Calculated properties

* Cl-terminated Si(100)-(2×1), one Cl per dimer atom, etch step (*Si)SiCl3 + *Si-Cl → *Si-*Si + SiCl4(g), where the two that stay were already bonded before the step (SiCl4 leaving, with a neighbour's Cl; once the site has reacted with 2 Cl2; Ge in place of one of the site's Si neighbours), surface unit cell of 1.18 nm²: RPBE//r2SCAN+rVV10 (remark: r2SCAN+rVV10 missed its lab check on barriers; includes the strain of a crowded layer; other bonds change too) activation barrier from an intermediate 0.41 eV, transition-state energy relative to the adsorbed products 2.63 eV
* Ga-Zn-O in the amorphous phase (Ga:Zn at. ratio 2:1), O atom (bonded to 3 Ga; to 2 Ga and 1 Zn without the defect; 2.98 Å from the defect) at an O vacancy holding two H (charge +2; as one H on metal and a hydroxyl; the missing O was bonded to 2 Ga and 1 Zn; nearest metals Ga at 1.7 Å, Zn at 2.0 Å, Ga at 2.5 Å, Zn at 2.9 Å and Ga at 3.1 Å): HSE06 on r2SCAN geometries (remark: such values missed their lab check; a learned potential made the glass; includes a lasting rearrangement of the glass) ¹⁷O quadrupole coupling constant (C_Q) 5.27 MHz
* adsorbate-free Al(111) surface, ordered monolayer of the alcohol C4H10O (R-OH → RO* + ½ H2, R = butyl), areal density 3.63 nm⁻², 1-molecule supercell: optB88-vdW on rev-vdW-DF2 geometries (remark: this kind of calculation missed its lab check; such changes were mostly too negative; noisy by about 0.05 eV; a thicker slab binds a little more weakly) work function shift ΔΦ on coating -1.41 eV
* carborundum (SiC) (space group F-43m, No. 216), Al_Si substitutional defect at a 30° Shockley partial with Si core, Burgers vector 1/6⟨112⟩, line along ⟨110⟩, glide plane (111), core structure: glide set, with its core atoms paired along the line, one defect per 12.3 Å of line: HSE06 on r2SCAN geometries (remark: the same calculation in r2SCAN missed its lab check in Si) Eb to the dislocation (Eb > 0 attractive), EF at midgap, q_core = +1, q_bulk = -1 1.00 eV, defect–dislocation binding energy for q = -1, positive for attraction 0.44 eV
* pristine AlN(10-10), ordered monolayer of the carboxylic acid C7H6O2 (R-COOH → RCOO* + H*, R = phenyl, H* on a surface anion), areal density 3.24 nm⁻², 1-molecule supercell: rev-vdW-DF2 number of adsorbate–surface bonds averaged over the molecules 2 per molecule, avg. bond length, adsorbate O to substrate Al 1.88 Å
* (101) surface of α-cristobalite SiO2 with 4.9 Q³ silanols/nm², band of the Hf-O stretch of OH bonded to Hf (mixed with the bend of OH bonded to Hf; the 2nd highest in wavenumber of 3 such; one mode per cell) at the reacting site before the step Hf-O-H* + GaMe3 → Hf-O-GaMe2* + CH4 (earlier: HfCl4 binds at O-H and loses Cl as HCl, then H2O replaces the grafted group's Cl with OH, releasing HCl (three times)), 1.6 nm² supercell: r2SCAN+rVV10 (remark: such values missed their lab check in r2SCAN+rVV10; less sure, as it couples to atoms that were held) band position (harmonic approximation) 616 cm⁻¹
* (2×1) phase of Cl-covered Ge(001), reaction Ge2H6(g) + Cl* → GeH3* + GeH3Cl(g) (exchange with a surface group; the two bonds swap partners) at a surface Ge atom, surface cell area 2.56 nm²: r2SCAN+rVV10 ZPE correction to the adsorption energy of the unreacted adsorbed state 0.02 eV, difference in zero-point energy between the separated products and the separated reactants (products minus reactants) 0.02 eV
* cubic diindium trioxide, complex formed by In-site Mo and the O self-interstitial, charge +1, C1 symmetry, local vibrational mode: the highest of 6, mainly a stretch of Mo-O: DFT (r2SCAN) (remark: its lab check passed, but had no case like this) harmonic wavenumber shift Δν on substituting ¹⁸O for ¹⁶O at the defect's oxygen site -25.5 cm⁻¹, isotopic shift in harmonic frequency on substituting ¹⁸O for ¹⁶O at a site 2.40 Å from the defect's O -8.0 cm⁻¹
* bare Co(0001) slab, N atom (bonded to 3 C, and to Co of the surface) of intact adsorbed NEt3, adsorbate coverage of 1.19 per nm²: r2SCAN ΔSCF on r2SCAN+rVV10 geometries (remark: not checked against measurements) initial-state part of the N 1s shift (relative to N bonded to 3 C in gaseous NEt3, after adding the adsorbate-free surface's work function) 2.80 eV
* Ga2O3 with an amorphous structure, Ga atom (bonded to 5 O; to 6 O without the defect; 2.29 Å from the defect) at an O vacancy with one H 2.6 Å away (charge -1; as H on metal; the missing O was bonded to 4 Ga; the metals nearest to the vacant site are Ga at 1.5 Å, Ga at 1.8 Å, Ga at 2.3 Å, Ga at 2.3 Å and Ga at 3.3 Å): DFT (r2SCAN) (remark: not checked against measurements; a learned potential made the glass; metals trap two of the electrons; without the cell's charged background, about 0.2 eV higher per unit of positive charge; with the core hole its sign may differ) Ga 1s binding energy shift without final-state effects, relative to the Ga average in the defect-free film -0.25 eV, Ga 1s binding energy shift without final-state effects, relative to the same atom in the absence of the defect 0.26 eV
* oxygen-deficient ZrO2 in the antipolar Pbca phase, with 1.56% of oxygen sites empty and no charge compensation, lattice-matched to the (001) plane of the polar phase at +2% biaxial strain, in its own lowest-energy orientation, Zr32O63 supercell: r2SCAN+rVV10 average volume per cation 34.33 Å³, mean in-plane stress (tensile positive) 7.5 GPa
* hydrogen-free silicon oxycarbide glass with 9 atomic percent carbon (simulated as Si42C10O64), reaction Si-O + CH3OH → Si-OCH3 + H-O of one molecule with one Si-O bond, site selected as typical, Si–O distance 1.66 Å, first shell of 3 O and 1 C for the attacked Si and 2 Si for the leaving O, Si–O–Si = 129°: rev-vdW-DF2 on r2SCAN+rVV10 geometries (remark: not checked against measurements; the glass is a bond-switching model) insertion energy of the intact molecule from the gas phase to a site beside the bond in the empty glass -0.59 eV
* substrate-free ZrO2 film with a thickness of 6 cation layers, cut parallel to the (010) plane of the polar Pca21 crystal, c-axis polarization, 1 HF added to each side of the slab, in-plane cell area 27 Å²: HSE06 on r2SCAN+rVV10 geometries (remark: not checked against measurements; the bare film is only metastable) total-energy change on adsorption per HF added to the pristine slab (negative if stabilizing) -2.177 eV
* amorphous HfO2 surface with 6.7 OH groups per nm², band of the O-H stretch of OH bonded to two Hf (one mode per cell) at the reacting site after the step O-H* + MoO2Cl2 → O-MoO2Cl* + HCl, 1.2 nm² supercell: rev-vdW-DF2 (remark: such values missed their lab check in r2SCAN+rVV10; one small patch, and a learned potential made the glass; the product may have lower forms) band position (harmonic approximation) 3675 cm⁻¹
* ligand-exchange pathway from BBr3 + Al(CH3)2Cl to BBr2Cl + Al(CH3)2Br in the gas phase: ωB97X-D3(BJ) TS entropy at 298 K and 1 bar relative to separated reactants (singlet pathway, step 2 of 2) -174.4 J/(mol K), vibrational zero-point term in H(TS) − H(separated reactants) for elementary step 2 of 2 along the singlet route 2.6 kJ mol⁻¹
* MoP (space group P-6m2), interstitial V: optB86b-vdW on r2SCAN geometries (remark: not checked against measurements) dissolution energy of V, referenced to bulk V 4.95 eV
* amorphous AlOF model, ligand transfer F* + HCOOH → HCOO* + HF, which hands HCOO to a top Al atom (originally bonded to 4 F and 2 O), surface unit cell of 1.39 nm²: ωB97M-V//r2SCAN+rVV10 (remark: r2SCAN+rVV10 missed its lab check on barriers; a higher saddle may lie on the way; one site of one small amorphous model; the barrier may be largely the molecule's release from another site; the starting site has a lower form) transition state energy with respect to the separated reactants 0.33 eV, reverse activation energy from an intermediate 0.65 eV
* gallium monophosphide (GaP), Ga-site Cu, charge -1, spin 1/2, about C1 symmetry, nucleus: P with 1 Cu at 2.29 Å and 3 Ga at 2.32 to 2.35 Å, 2.29 Å from the atom with the most spin: hybrid DFT (HSE06) (remark: the isotropic part lacks core polarization) weakest principal phosphorus-31 hyperfine coupling 22.7 MHz, ³¹P hyperfine parameter Ayy (principal value of intermediate magnitude) 24.6 MHz, largest-magnitude principal value of the ³¹P hyperfine tensor 82.8 MHz
* Co(CH2CHCH) adsorbed on Co/Si-terminated CoSi2(110): r2SCAN+rVV10//rev-vdW-DF2 (remark: the same calculation in rev-vdW-DF2 missed its lab check; some starts fell apart, so it may be short-lived) formation energy relative to Co(s), CH4(g) and H2(g) 2.13 eV
* MgO (space group Fm-3m), Ga on Mg's site, charge 0, spin 1/2, about Oh symmetry, nucleus: Mg with 6 O at 2.10 Å, 5.95 Å from the atom with the most spin, mean of 12 alike: hybrid DFT (HSE06) (remark: this charge is never the stable one; the isotropic part lacks core polarization) smallest-magnitude principal value of the ²⁵Mg hyperfine tensor -0.96 MHz, intermediate-magnitude principal value of the ²⁵Mg hyperfine tensor -0.96 MHz, magnesium-25 hyperfine interaction along the principal axis of strongest coupling -1.02 MHz
* a single Mn adatom at a close-packed step of Ag(100): DFT (PBEsol) adsorption energy difference between the foot of the step and the terrace (step minus terrace, negative if the step is favored) -0.417 eV
* Si0.5Ge0.5(100)-(2×1), with one H on each dimer atom, C atom (in C2H6Al; bonded to 3 H and Al; one of 2 alike) of the adsorbed product of the step Si-H* + AlMe3 → Si-AlMe2* + CH4, coverage 0.82 per nm²: r2SCAN ΔSCF on r2SCAN+rVV10 geometries (remark: its lab check passed, but had no case like this; one random arrangement of the alloy; the product may have lower forms) C 1s binding energy (referenced to the vacuum level of the adsorbate-free surface, calibrated to one measured line) 288.50 eV
* the aqueous equilibrium [VO2(OH)2]⁻ + C6H8O7 ⇌ [VO(C6H5O7)(OH)(H2O)]⁻ + H2O, ligand, in any protonation state: citrate: ωB97M-V/SMD//B3LYP-D4 with no outer waters (remark: not checked against measurements, and ωB97M-V/SMD's mean absolute error on binding constants is 9.3 log units) common logarithm of the reaction equilibrium constant at 25 °C 2.7, standard Gibbs free energy change for the reaction at 25 °C -15.7 kJ mol⁻¹
* Al–CH3 bond scission in adsorbed Al(Me-amd)(CH3) on Cu(111), giving Al(Me-amd)* + CH3*, Me-amd: N,N'-dimethylacetamidinate: RPBE//rev-vdW-DF2 (remark: this method puts whole depositions too far uphill) reaction energy with each species adsorbed separately 0.48 eV
* adsorbate-free W(100), recoil ejection of W from the surface, W in the outermost position with 9 W–W bonds to the surface, given a kick 25° off the outward normal in a randomly chosen open azimuth, supercell area 0.80 nm², 0 K: r2SCAN molecular dynamics (remark: this method missed its lab check on differences between elements' cohesive energies; r2SCAN probably overstates the slab's magnetism; the free atom's calculated spin isn't the real one's; a weaker kick sends it skimming sideways, and might free it in the end; from the kinematics of one elastic head-on hit from behind, so not a sputtering threshold) min. He ion impact energy for threshold recoil 158 eV, min. Ne ion impact energy for threshold recoil 37.1 eV, min. Ar ion impact energy for threshold recoil 22.5 eV, min. Kr ion impact energy for threshold recoil 15.4 eV, min. Xe ion impact energy for threshold recoil 13.6 eV, incident e⁻ energy at the onset of ejection by direct momentum transfer 669 keV
* NH2/NH-terminated β-Si3N4(0001) (6.0 and 6.0 nm⁻², respectively), etch step (*N)2(*NH)SiF + HF(g) + iPrOH(g) → (*N)2SiF2···*NH2 + CH3(CH(CH3)(OH))(g) (HF adding across the Si-N back bond (to *NH), with iPrOH as the proton's relay), surface unit cell of 1.50 nm²: ωB97M-V//r2SCAN+rVV10 (remark: r2SCAN+rVV10 missed its lab check on barriers) intrinsic activation energy (relative to the adsorbed reactant) 1.46 eV, transition state energy with respect to the separated reactants 0.17 eV, transition-state energy relative to the adsorbed products 0.67 eV, overall energy barrier, desorption included (largest energy rise from any state to any later state) 1.51 eV
* aqueous cleavage of the Si-N bond of Si(SiH3)3-NHSiH3 (a cluster model of silicon-rich nitride) by acid hydrolysis with H3O⁺, associative pathway, 3 additional explicit waters, etchant concentration 1 mol/L: r2SCAN-D4/SMD//B3LYP-D4 (remark: this method missed its lab check; no saddle was found, so a constrained structure stands in for it) ΔG of TS1 for Si-O bond formation at 25 °C with respect to the separate reactants 51.5 kJ mol⁻¹
* In-Zn-O in the amorphous phase (In:Zn at. ratio 1:1), In atom (bonded to 5 O; 3.45 Å from the defect) at an O vacancy holding one H (charge +1; as H on metal; the missing O was bonded to 1 In and 2 Zn; nearest metals Zn at 1.8 Å, Zn at 1.9 Å, In at 2.4 Å, In at 3.4 Å and Zn at 3.5 Å): DFT (r2SCAN) (remark: not checked against measurements; a learned potential made the glass; without the cell's charged background, about 0.2 eV higher per unit of positive charge; with the core hole its sign may differ) In 1s binding energy shift without final-state effects, relative to the In average in the defect-free film 0.10 eV, In 1s binding energy shift without final-state effects, relative to the same atom in the absence of the defect 0.07 eV
* a-SiO_x with x = 1.75 (simulation cell: Si40O70), reaction Si-Si + HBr → Si-Br + H-Si of one molecule with one Si-Si bond, for cleavage of one 2.37 Å bond chosen for its low TS energy, with attack on Si bound to 3 O and 1 Si, the leaving-group Si joined to 3 O and 1 Si at 107°, 110° and 112° to the cleaved bond: r2SCAN+rVV10 (remark: this method missed its lab check on reaction energies; the glass is a bond-switching model) Gibbs free energy of reaction at 25 °C with each gas at 1 bar -0.33 eV, Gibbs free energy of reaction at 400 °C with each gas at 1 bar 0.27 eV, Gibbs free energy of reaction at 900 °C with each gas at 1 bar 1.05 eV
* H_i near the Si3N4/GaN interface, both polar faces of GaN, Ga-face (0001) GaN against a-Si3N4, interface 1, 1.0 Å into the amorphous side, neighbours 1 N (charge +1) or 1 Si (charge -1): hybrid DFT (HSE06) (remark: one site in one model; a metastable level; the defect moves or rebonds away from this site; this method missed its lab check; includes rebonding) Franck–Condon (vertical) charge transition level, 0 → -1, above the GaN valence band edge 3.92 eV, E(q = -1, geometry of q = 0) − E(q = -1, relaxed geometry) 2.55 eV, mass-weighted atomic displacement on charge capture or emission, ΔQ (0/-1) 6.6 amu^½ Å
* amorphous In-Ga-Zn oxide (In:Ga:Zn = 2:3:1), O atom (bonded to 3 In and 1 Zn; 2.91 Å from the defect) at an O vacancy holding two H (charge +2; as one H on metal and a hydroxyl; the missing O was bonded to 1 In and 2 Ga; nearest metals Ga at 1.9 Å, In at 2.1 Å, Ga at 2.5 Å, In at 3.1 Å and Ga at 3.5 Å): DFT (r2SCAN) (remark: such values missed their lab check; a learned potential made the glass) ¹⁷O quadrupole coupling constant (C_Q) -2.26 MHz, quadrupole asymmetry parameter η 0.73
* amorphous In-Ga-Zn oxide (In:Ga:Zn = 2:1:1), In atom (bonded to 6 O; 3.91 Å from the defect) at interstitial H (charge +1; as a hydroxyl; nearest metals Zn at 2.5 Å, In at 2.6 Å, Zn at 2.7 Å, Ga at 2.9 Å and Zn at 2.9 Å): DFT (r2SCAN) (remark: not checked against measurements; a learned potential made the glass; includes a lasting rearrangement of the glass; without the cell's charged background, about 0.2 eV higher per unit of positive charge; with the core hole its sign may differ) In 1s binding energy shift without final-state effects, relative to the In average in the defect-free film 0.68 eV, In 1s binding energy shift without final-state effects, relative to the same atom in the absence of the defect 0.11 eV